Computed values

- N2 adsorbed at the bare (10-10) facet of AlN, adsorbed without dissociation, 1.08/nm²: RPBE-D3//r2SCAN+rVV10 (remark: not checked against measurements) Ead (negative values indicate attraction to the surface) -0.37 eV
- Si2H6 adsorbed on Ir(111) precovered with 7.8 F per nm², 1.03 nm² cell: rev-vdW-DF2 (remark: this method missed its lab check on clean surfaces; an adsorbed state may be short-lived; only a state on top of the layer, and a chemisorbed one may have been missed; it may split as it lands) adsorption energy, with more negative values meaning stronger binding -0.27 eV
- iPrOH adsorbed on bare Si(100), with buckled dimers (p(2×2)), adsorbed without dissociation, 0.85/nm²: ωB97M-V//r2SCAN+rVV10 (remark: the same calculation in r2SCAN+rVV10 missed its lab check) Ead (negative values indicate attraction to the surface) -1.56 eV
- BCl3(ads) on a-HfO2, OH site density 6.7 /nm², adsorbed without dissociation, 0.84/nm²: RPBE-D3//r2SCAN+rVV10 (remark: not checked against measurements; one small patch, and a learned potential made the glass; a bond of the surface opens) Ead (negative values indicate attraction to the surface) -1.75 eV
- SiMe3(OEt) adsorbed on amorphous SiO2 with 4.1 Si-CH3 per nm², adsorbed without dissociation, 0.69/nm²: RPBE-D3//r2SCAN+rVV10 (remark: not checked against measurements; one small patch, and a learned potential made the glass) Ead (negative values indicate attraction to the surface) -0.56 eV
- HfCp2Cl2 adsorbed on amorphous Si3N4 with 4.3 NH2 and 4.3 NH per nm², coverage 0.86 per nm², intact: HSE06-D3//r2SCAN+rVV10 (remark: not checked against measurements; one small patch, and a learned potential made the glass; the surface is metastable, as it has a lower form) Ead (negative values indicate attraction to the surface) -1.11 eV
- C2H4 on the (111) surface of rhodium precovered with 6.0 CH3C species per nm², in-plane cell area 1.01 nm²: optB88-vdW//rev-vdW-DF2 (remark: the same calculation in rev-vdW-DF2 missed its lab check on clean surfaces) adsorption energy, with more negative values meaning stronger binding -0.90 eV, shift in adsorption energy vs. the clean surface (positive if weaker) 0.33 eV
- MoF3 adsorbed on the Si-terminated (10-11) surface of hexagonal MoSi2: rev-vdW-DF2 (remark: this method missed its lab check; the surface itself rearranges; a bond is so stretched that an adsorbate may be little more than its pieces; some starts fell apart, so it may be short-lived) adsorption energy, with more negative values meaning stronger binding -3.85 eV, E_form (ref. Mo(s), HF(g), H2(g)) -2.34 eV
- pyridine adsorbed on bare In0.5Ga0.5As(110), adsorbed without dissociation, 0.69/nm²: RPBE-D3//r2SCAN+rVV10 (remark: the same calculation in r2SCAN+rVV10 missed its lab check; the alloy is an ordered stand-in) Ead (negative values indicate attraction to the surface) -1.02 eV
- AlEt2Cl adsorbed on hydroxylated α-Al2O3(0001), with 15.3 bridging OH per nm², coverage 0.73 per nm², intact: HSE06-D3//r2SCAN+rVV10 (remark: not checked against measurements; counts from the monomer, though the vapour can be largely dimers) Ead (negative values indicate attraction to the surface) -2.17 eV
- MoF5 adsorbed on Mo(321): optB88-vdW//rev-vdW-DF2 (remark: the same calculation in rev-vdW-DF2 missed its lab check; some starts fell apart, so it may be short-lived) adsorption energy, with more negative values meaning stronger binding -4.81 eV, E_form (ref. Mo(s), HF(g), H2(g)) -5.84 eV
- H2S(ads) on freestanding ML-WSe2, adsorbed without dissociation, 0.66/nm²: ωB97M-V//r2SCAN+rVV10 (remark: not checked against measurements) Ead (negative values indicate attraction to the surface) -0.19 eV
- MoOCl4 adsorption on TiN(111) carrying a complete O overlayer in the positions of the next N plane, adsorbed without dissociation, 1.08/nm²: rev-vdW-DF2 (remark: not checked against measurements; an idealized termination; a bond of the surface opens) Ead (negative values indicate attraction to the surface) -1.42 eV
- Al(MeCp)(CH3)2 adsorbed on Al/Sc-terminated Al3Sc(111): optB88-vdW//rev-vdW-DF2 (remark: the same calculation in rev-vdW-DF2 missed its lab check; some starts fell apart, so it may be short-lived) adsorption energy, with more negative values meaning stronger binding -1.60 eV, E_form (ref. Al(s), CH4(g), H2(g)) 5.82 eV
- RuCp2 adsorbed on Ru(0001) precovered with 10.1 H per nm², in-plane cell area 1.59 nm²: RPBE//rev-vdW-DF2 (remark: the same calculation in rev-vdW-DF2 missed its lab check on clean surfaces; the search may have missed a lower arrangement of the layer) adsorption energy, with more negative values meaning stronger binding 0.71 eV, shift in adsorption energy vs. the clean surface (positive if weaker) 0.20 eV